Nb4WO13 (No. 1) by DFT-r2SCAN => net magnetization 0.00 Bohr magnetons per atom
IrPd3Pt4Si4 (P-43m) by OFR2 => crystal density 12.90 g cm⁻³, density of states at the Fermi level 0.36 per eV per atom